PBE+D3(BJ) predicts that Ga2NP [P-6m2] (remark: doubtful) has a c-axis lattice parameter of 6.878 Å.
DFT-PBEsol predicts that K5CuSe3 [P-62m] (+1.5% biaxial strain parallel to (0001)) has a unit-cell parameter a of 8.769 Å, a c-axis lattice parameter of 4.834 Å, a D_calc of 2.558 g/cm³, an average nearest-neighbor distance of 2.879 Å, a distance from selenium to the closest atom in its first coordination shell of 2.406 Å and a maximum distance from Se to its first-shell neighbors of 2.406 Å.
DFT-r2SCAN gives PbGe [F-43m] a cell volume per atom of 32 Å³/atom.
GFN1-xTB (tight binding) gives WMo2S6 [Cm] (+1.5% uniaxial strain along [010]) a strain energy E_s of 1.873 meV per atom and a σ (uniaxial, tension positive) of 2.256 GPa.
SevenNet-l3i5 (machine-learned potential) gives Hf3Mo2N5 [Immm] (remark: without LO-TO splitting) a highest optical phonon frequency at Γ of 570 1/cm.
PBE+U predicts that RbFe4SbO7 [P6_3mc] has a heat of formation of -1.6 eV atom⁻¹.
PBE+D3(BJ) predicts that In4Se3S [P3m1] (+2.4% biaxial strain in (0001), no Poisson relaxation) has an average nearest-neighbor distance of 2.656 Å, a distance from selenium to the closest atom in its first coordination shell of 2.676 Å and a maximum distance from Se to its first-shell neighbors of 2.679 Å.
DFT (LDA) predicts that Sr2OCl2 [Cmmm] has a minimum optical phonon frequency ω_min at the Γ point (imaginary modes negative) of 35.86 1/cm.